Crystal; System; Theory; Remark; VBO vs. wurtzite phase, anion-site alignment [eV]; Conduction-band offset relative to the wurtzite phase, aligned at the anions [eV]
layered hexagonal AlN alloyed with Zn and Zr (12.5% and 12.5% of the cation sublattice, respectively), flat layers imposed; zero pressure, one Al36Zn6Zr6N48 SQS; HSE06 on r²SCAN+rVV10 geometries; not checked against measurements; 0.90; 0.16
Nd-doped layered hexagonal GaN (4.17% of cation sites, layers held flat); zero pressure, one Ga46Nd2N48 SQS; HSE06 on r²SCAN+rVV10 geometries; "not checked against measurements; 4f levels left out"; 0.57; -0.07
beryllium-doped cubic rocksalt Al0.67Sc0.33N (12.5% of cation sites) with a compensating nitrogen deficiency of 4.17% of the N sites; zero pressure, one Al26Sc16Be6N46 SQS; HSE06 on r²SCAN+rVV10 geometries; not checked against measurements; 0.61; 0.86
layered hexagonal GaN alloyed with Sr and Ti (8.33% and 8.33% of the cation sublattice, respectively), flat layers imposed; zero pressure, one Ga40Sr4Ti4N48 SQS; HSE06 on r²SCAN+rVV10 geometries; not checked against measurements; 0.28; -0.11
zinc-doped cubic rocksalt Al0.75Sc0.25N (18.8% of cation sites) with a compensating nitrogen deficiency of 6.25% of the N sites; zero pressure, one Al27Sc12Zn9N45 SQS; HSE06 on r²SCAN+rVV10 geometries; not checked against measurements; 0.87; 0.63
cubic (zinc blende) Al0.67Sc0.33N with 6.25 cation% substitutional Mg and compensating N vacancies (2.08% of N sites); zero pressure, one Al29Sc16Mg3N47 SQS; HSE06 on r²SCAN+rVV10 geometries; not checked against measurements; 0.03; 0.03
NaCl-type AlN with Ge on 18.8% of cation sites, compensated by 6.25% cation-site vacancies; zero pressure, one Al36Ge9N48 SQS; HSE06 on r²SCAN+rVV10 geometries; not checked against measurements; -0.37; -0.38
zincblende AlN with 16.7% Ga cation substitution; zero pressure, one Al40Ga8N48 SQS; HSE06 on r²SCAN+rVV10 geometries; not checked against measurements; -0.12; -0.76
NaCl-type GaN with Hf on 12.5% of cation sites, compensated by 4.17% cation-site vacancies; zero pressure, one Ga40Hf6N48 SQS; HSE06 on r²SCAN+rVV10 geometries; not checked against measurements; -0.24; -0.20
cubic rocksalt (B1) ZnO with 8.33% calcium substitution on the cation sublattice; zero pressure, one Zn44Ca4O48 SQS; HSE06 on r²SCAN+rVV10 geometries; not checked against measurements; 0.07; 0.28
layered hexagonal Al0.67Sc0.33N (layers constrained to be planar) doped with 6.25% Ca on the cation sublattice and charge-compensated by 2.08% vacancies on the N sublattice; zero pressure, one Al29Sc16Ca3N47 SQS; HSE06 on r²SCAN+rVV10 geometries; not checked against measurements; 0.91; -0.62
magnesium-doped cubic rocksalt GaN (12.5% of cation sites) with a compensating nitrogen deficiency of 4.17% of the N sites; zero pressure, one Ga42Mg6N46 SQS; HSE06 on r²SCAN+rVV10 geometries; not checked against measurements; 0.18; 0.66
rock salt GaN with Zn on 12.5% of the cation sites and compensating vacancies on 4.17% of the N sites; stress-free, one quasi-random Ga42Zn6N46 cell; HSE06 on r²SCAN+rVV10 geometries; not checked against measurements; 0.13; 0.52
Zn0.67Mg0.33O with 2.08% cation-site Sn doping compensated by 2.08% cation-site vacancies in the layered-hexagonal (h-BN-type) phase, layers held planar; zero pressure, one Zn30Mg16SnO48 SQS; HSE06 on r²SCAN+rVV10 geometries; not checked against measurements; -0.13; 0.18
Mg+Hf co-substituted rocksalt GaN (cation-site fractions: 4.17% Mg, 4.17% Hf); zero pressure, one Ga44Mg2Hf2N48 SQS; HSE06 on r²SCAN+rVV10 geometries; not checked against measurements; 0.21; -1.03
cubic rocksalt (B1) AlN with 16.7% dysprosium substitution on the cation sublattice; zero pressure, one Al40Dy8N48 SQS; HSE06 on r²SCAN+rVV10 geometries; "not checked against measurements; 4f levels left out"; 0.92; -0.51